First-principles data

Task: estimate the r2SCAN result for β-phase Ga2O3 (C2/m) at a doping level of 1.6×10²¹ cm⁻³ (Mn substituting for 4.17% of the Ga atoms) (periodic array of neutral dopants, site beside 6 O, at the undoped r2SCAN lattice, site symmetry m, no spin-orbit coupling) (remark: not checked against measurements; another form is close in energy, and other methods may prefer it; other states lie between the host-like edges).
Answer: computed bandgap shift upon doping, measured between the host-like band edges 0.105 eV